First-principles data

HSE06 hybrid DFT predicts that spinel MgTi₂S₄ has a magnitude of the largest Ti magnetic moment within atomic spheres of 0.82 μ_B.

HSE06 hybrid DFT gives the potassium chromium tin chloride KCrSn₂Cl₈ [No. 2] a magnitude of the largest Cr magnetic moment within atomic spheres of 2.75 μ_B.

HSE06 hybrid DFT predicts that MnAlPaO5 [C2/c] has a magnitude of the largest Mn magnetic moment within atomic spheres of 3.93 μ_B.

HSE06 hybrid DFT gives Cu₂RhTeO₆ [No. 2] a magnitude of the largest Cu magnetic moment within atomic spheres of 0.55 μ_B.

HSE06 hybrid DFT predicts that the lanthanum cobalt oxide La₄CoO₈ [No. 15] has a magnitude of the largest Co magnetic moment within atomic spheres of 0.94 μ_B.

HSE06 hybrid DFT gives Cs₂NiSF₆ [No. 139] a magnitude of the largest Ni magnetic moment within atomic spheres of 1.71 μ_B.

HSE06 hybrid DFT gives NiP₂O₇ [No. 2] a magnitude of the largest Ni magnetic moment within atomic spheres of 1.86 μ_B and a magnitude of the largest O magnetic moment within atomic spheres of 0.53 μ_B.

HSE06 hybrid DFT gives the sodium iron oxide Na₈Fe₂O₇ [No. 14] a magnitude of the largest Fe magnetic moment within atomic spheres of 3.75 μ_B and a magnitude of the largest O magnetic moment within atomic spheres of 0.20 μ_B.